DFT results

ordered Ba0.5Ca0.5O (P4/mmm, #123)
functional: r2SCAN
theoretical E_g^dir: 2.514 eV

α-NbO2
functional: r2SCAN
Hill shear modulus: 91.43 GPa
E_VRH: 243.2 GPa
C11: 396.3 GPa
C12: 125.9 GPa
C13: 176.8 GPa
lab value: shear modulus 97.19 GPa (tetragonal, 296 K, Hill average from single-crystal constants, ultrasonic pulse), C11 433 GPa (low-temperature phase (distorted rutile), single crystal, low temperature), C12 93 GPa (low-temperature phase (distorted rutile), single crystal, low temperature), C13 171 GPa (single crystal, 293 K)

scandium platinum boride (Sc2Pt6B) (Fm-3m, #225)
functional: PBEsol
lowest optical phonon frequency at Γ (imaginary shown as negative): 77.98 cm-1

Hf-Ni-Cu-Al compound Hf2Ni3CuAl2 (P3m1, #156), at p = 9 GPa
functional: LDA
near-Fermi-level density of states (DOS, window half-width ≈ 0.2 eV): 0.449 states/eV per atom